Calculated properties

Compound & Case & Functional & Remark & Result \\
\hline
3C-SiC (F-43m) with Zn on 6.25% of the Si sites (3.0×10²¹ cm⁻³) & periodic array of neutral dopants, at the undoped r2SCAN lattice, no spin-orbit coupling & HSE06 on r2SCAN geometries & not checked against measurements; its carriers are neither clearly free nor bound; the valence band edge is ill-defined & computed mean energy of the second-lowest minority-spin impurity band in the gap (above the valence band edge) 0.78 eV; computed bottom of the second-lowest minority-spin impurity band in the gap (above the valence band edge) 0.53 eV; computed top of the second-lowest minority-spin impurity band in the gap (above the valence band edge) 1.08 eV; filling of the second-lowest minority-spin impurity band in the gap 10 %; share on Zn of the second-lowest minority-spin impurity band in the gap 17 %; share on Zn's neighbors of the second-lowest minority-spin impurity band in the gap 42 % \\
Si_N-doped cubic BN (F-43m) at 6.25% N-site occupancy (5.3×10^21 cm^-3) & ordered neutral dopants, r2SCAN lattice parameters of the pristine host, site symmetry -43m, spin-orbit coupling neglected & TASK on r2SCAN geometries & not checked against measurements; another form is close in energy, and other methods may prefer it; its carriers are neither clearly free nor bound; the valence band edge is ill-defined & computed mean energy of the second-lowest minority-spin impurity band in the gap (above the valence band edge) 2.01 eV; computed bottom of the second-lowest minority-spin impurity band in the gap (above the valence band edge) 1.54 eV; computed top of the second-lowest minority-spin impurity band in the gap (above the valence band edge) 2.47 eV; filling of the second-lowest minority-spin impurity band in the gap 52 %; share on Si of the second-lowest minority-spin impurity band in the gap 27 %; share on Si's neighbors of the second-lowest minority-spin impurity band in the gap 31 % \\